We ran r²SCAN on a monoclinic NbS4Se2Ta2(001) slab (No. 8) and found that its adsorption energy of Cl by r2SCAN is 0.76 eV.
When a monoclinic C6Nb5Ti(111) slab (No. 12) is calculated with r²SCAN, the adsorption energy of Cl by r2SCAN is -2.03 eV.
We ran r²SCAN on a tetragonal Al5CoMn(112) slab (No. 123) and found that its adsorption energy of Cl by r2SCAN is -1.645 eV.
We ran r²SCAN on a rhombohedral Co3Ga4(0001) slab (No. 166) and found that its adsorption energy of Cl by r2SCAN is -1.281 eV.